First-principles data

Q: What does DFT (r2SCAN) give for Ni3Pt2Pd3 (space group R3m) (pressure: 16 GPa)?
A: The mean atomic volume is 12.9 Å³/atom.

Task: estimate the MACE-MPA-0 (machine-learned potential) result for Zn2Mn2N (space group P4/mmm).
Answer: mean atomic volume 12.7 Å³/atom